Simulation summary

| Formula | Space group | Case | Method | Remark | Charge-state transition level (5+/3+) referenced to the VBM [eV] | Charge-state transition level (5+/3+) under the CBM [eV] |
|---|---|---|---|---|---|---|
| orthorhombic ordered Mg0.5Zn0.5O | Pmc2_1 | tantalum interstitial defect, an ordered alloy | DD-RSH-CAM | a lower state may be missing; spin-orbit coupling matters here, and is left out; less sure for a partly filled d or f shell; an unsure finite-size correction; the host's gap may be too wide; the guest may have taken a host atom's site; this method missed its lab check | 3.60 | 2.13 |